DFT results

Measurements on Cu2ZnSnSe4 (I-4) find a thermal conductivity of 3.2 W/(m K).
Task: estimate the Boltzmann equation in PET-MAD, on a structure that the potential relaxed and DFT didn't result for copper zinc tin selenide (Pmn21) (temperature: 300).
Answer: average lattice thermal conductivity at 300 K from the Boltzmann transport equation with a machine-learned potential 4.63 W m⁻¹ K⁻¹, largest eigenvalue of the κl tensor at 300 K (MLIP + BTE) 4.84 W m⁻¹ K⁻¹, min. principal κL (300 K, BTE, MLIP) 4.34 W m⁻¹ K⁻¹, MLIP-based Boltzmann-transport lattice thermal conductivity anisotropy (highest/lowest direction) at 300 K 1.12, average isotopically pure lattice thermal conductivity at 300 K (BTE, machine-learning potential) 4.68 W m⁻¹ K⁻¹ and mean relative phonon linewidth at 300 K (BTE, machine-learning potential) 2.90 %

Task: estimate the G0W0 from r2SCAN result for ScZr2Si2 (P4/mbm).
Answer: hot-electron lifetime at 2 eV (G0W0) 5.3 fs, G0W0 electron inelastic mean free path at 2 eV 1.7 nm, G0W0 electron inelastic mean free path at 5 eV 0.4 nm, hot-hole lifetime at 2 eV (G0W0) 4.3 fs and hole IMFP at 2 eV (G0W0) 1.1 nm

Task: estimate the r2SCAN result for Al3Si (Pm-3m).
Answer: volume per atom 15.3 Å^3/atom

Q: What does r2SCAN+rVV10 give for K2MgGeTe4 (I-42m)?
A: The net spin moment is 0.00 μB per atom.

Task: estimate the HSE06 result for CuBSeS (Cc).
Answer: calculated Eg (direct) 2.37 eV and calculated fundamental gap including spin–orbit effects 2.36 eV

Q: What does r2SCAN give for Y2Rh3Ga5 (Ibam)?
A: The net spin moment is 0.00 μB per atom.

Q: What does r2SCAN with the gap of HSE06, with independent particles give for Li3AsO4 (Pmn21)?
A: The n_max at 1550 nm is 1.64.

Q: What does r2SCAN give for Ac2Ag5Zn5 (Pmmm)?
A: The volume per atom is 20.5 Å^3/atom.

Q: What does r2SCAN+rVV10 give for ZrZn2Ge2 (P-3m1)?
A: The volume per atom is 18.2 Å^3/atom.

Task: estimate the HSE06 result for TiNb3O6 (R-3).
Answer: calculated Eg (direct) 1.60 eV, mass density 5.42 g/cc and formation energy ΔEcp relative to the most competing phases -61 meV per atom

Q: What does strained cells' levels (r2SCAN, without spin-orbit coupling) give for Al2GeTe (I-42d)?
A: The DP constant for holes is 1.7 eV.

Q: What does Boltzmann equation in r2SCAN give for SrGaAsO (P63mc)?
A: The r2SCAN BTE coherent share of κ_lat at 300 K is 0.66 %, the anisotropy factor κ_lat(max)/κ_lat(min) at T = 300 K from the BTE with the r2SCAN meta-GGA is 2.17, the κ_lat along the lowest-conductivity axis (T = 300 K, BTE, r²SCAN) is 4.92 W m⁻¹ K⁻¹, the mean relative phonon linewidth at 300 K (BTE, r2SCAN) is 0.91 % and the Tr(κL)/3 (r2SCAN, T = 300 K) is 8.75 W m⁻¹ K⁻¹.

Q: What does r2SCAN give for Cu2ZnSiTeSe3 (Cm)?
A: The κL along a at 300 K (BTE, r2SCAN) is 5.48 W m⁻¹ K⁻¹, the κ_lat,b (300 K, BTE, r2SCAN) is 5.09 W m⁻¹ K⁻¹, the κL along c at 300 K (r2SCAN-BTE) is 5.18 W m⁻¹ K⁻¹, the Λ at κ_cum/κL = 0.5 (r2SCAN phonon BTE, 300 K) is 135.7 nm, the r2SCAN-BTE orientationally averaged lattice thermal conductivity at 300 K in the isotopically pure limit is 5.31 W m⁻¹ K⁻¹ and the 4ph scattering rate Γ_4ph normalised by the total rate for heat-carrying modes at 300 K (BTE with r2SCAN force constants) is 12.2 %.

Q: What does r2SCAN give for Ca3Ge3V2O12 (Ia-3d)?
A: The 4ph scattering rate Γ_4ph normalised by the total rate for heat-carrying modes at 300 K (BTE with r2SCAN force constants) is 4.0 %.

Task: estimate the r2SCAN result for ScOsGe (P-62m).
Answer: formation energy -0.69 eV per atom

Q: What does r2SCAN give for NaTl5Pb5 (Cm)?
A: The mass density is 10.42 g/cc, the formation energy ΔEcp relative to the most competing phases is 16 meV per atom, the cohesive energy is 2.38 eV per atom and the density of states at the Fermi level is 0.42 per eV per atom.